Simulation summary

- monoclinic AgSbBr4 (P2/m), sheet, 1 layer: DFT (LDA) ionization potential 6.21 eV
- BSbO4 (I41/amd), (110) surface, 6.7 Å film: DFT-PBEsol conduction band minimum below the vacuum level 6.59 eV
- Co2Cr3FeO8 (R-3m): DFT-PBE (remark: not the ground state) net magnetization 1.14 μB/atom
- trigonal Al2ScGa3N6 (P31m): DFT-PBE low-frequency dielectric constant 11.2
- monoclinic Ta6C5Si (C2/m): DFT-PBE cell volume per atom 12.2 Å³ per atom
- cubic Pb3SiGe4 (P-43m): DFT-PBE formation energy 0.23 eV atom⁻¹
- LaSO (Cmce), (110) surface, 5.4 Å film: revPBE ionization potential 3.74 eV
- hexagonal Cd2Th (P6/mmm): r2SCAN+SOC (remark: doubtful: it includes the strain energy of another functional's geometry) formation energy -0.21 eV atom⁻¹
- BiSbS3, sheet: HSEsol ionization potential 6.39 eV
- Si2GeSn (P-4m2), neutral Sn vacancy, 32-atom cell, from the pure elements: r2SCAN+rVV10 (remark: doubtful: it includes the strain energy of another functional's geometry) defect formation energy 3.40 eV
- schafarzikite-type NiSb2O4, Ge_Sb, 1 in 8: DFT-PBEsol (remark: not the ground state) substitution energy E_sub 0.26 eV
- InSe (Pnnm), (001) surface, 4.1 Å film: PBEsol+D3(BJ) (remark: doubtful: it includes the strain energy of another functional's geometry) surface energy γ 0.40 J/m2
- GaInAl4Se6, sheet: DFT-PBE (remark: doubtful) conduction band minimum below the vacuum level 3.80 eV
- (11-20) hexagonal palladium monotelluride surface, 10.5 Å film: DFT-PBE surface energy γ 0.48 J/m2
- rhombohedral BiSbTe3 (R-3m), sheet, 1 layer: PBE+D3(BJ) hole eff. mass (directional harmonic avg.) 0.358 mₑ
- antifluorite Mg2Ge (Fm-3m), (111) surface, 14.8 Å film: PBEsol+D3(BJ) surface energy γ 1.01 J/m2
- Bi2Te3 (R-3m), sheet, 2 layers: optB86b-vdW conduction band minimum below the vacuum level 4.58 eV; vs experiment: Bi2Te3 (R-3m): electron affinity = 5.2 eV
- MnNb, (010) film, about 11 Å thick ({110} on the underlying cubic axes): DFT-PBE work function φ 4.41 eV
- GeSi2N4 (P21/m): HSE06@PBE calculated width of the largest electronic gap close to EF 5.412 eV, calculated E_LUMO − E_HOMO 5.412 eV
- (0001) D019 Co3Mo surface, 8.2 Å film: DFT (LDA) (remark: doubtful: it includes the strain energy of another functional's geometry) surface energy γ 3.43 J/m2
- orthorhombic CdAsP (I212121): PET-OMat-S+D3(BJ) (machine-learned potential) formation energy -0.01 eV atom⁻¹
- cubic TiSc3N4 (Pm-3m): DFT-PBEsol formation energy -2.05 eV atom⁻¹
- B33 NiZr (Cmcm): DFT-PBE D(E) averaged from about 0.2 eV below to about 0.2 eV above EF 0.721 states/eV per atom, average vF 3.025 10⁵ m/s
- SnGe5 (Imm2), (010) surface, 12.4 Å film, hydrogen-capped: PET-OMat-S (machine-learned potential) surface energy γ relative to the bulk crystal and gas-phase H2 0.266 J/m2
- CdZnTe2 (P1), neutral Te vacancy (site 4 of 4), 32-atom cell: B3LYP calculated width of the largest electronic gap close to EF 2.387 eV, calculated E_LUMO − E_HOMO 2.387 eV
- hexagonal GaAlSr6N6 (P-6), O_N (next to 1 Ga), 1 in 12: DFT-r2SCAN lattice constant a 7.619 Å, unit-cell edge length c 5.353 Å, mean nearest-neighbor distance dNN of the dopant site 1.928 Å, change in average atomic volume 0.348 %
- TaMo3N4 (C2/m), W substituting for Mo (site 1 of 2), 8.33% W: DFT-PBE D(E) averaged from about 0.4 eV below to about 0.4 eV above EF 0.427 states/eV per atom
- tetragonal NiCoIr10Mg4B4 (P4/m): PET-OMat-S (machine-learned potential) B0 221 GPa
- cubic In3Li (Pm-3m): DFT-r2SCAN cell volume per atom 22.9 Å³ per atom
- CrNb3S6 (P6322), neutral Nb vacancy (site 1 of 2), 40-atom cell, from the pure elements: DFT-r2SCAN (remark: doubtful: it includes the strain energy of another functional's geometry) defect formation energy 4.47 eV
- (11-20) rhombohedral Hg2Cd2SeTe3 surface (R3m), 4.6 Å film: PBE+D3(BJ) calculated Eg 1.76 eV
- monoclinic In3Se2S (Cm), sheet, 2 layers: PBE+D3 ionization potential 5.74 eV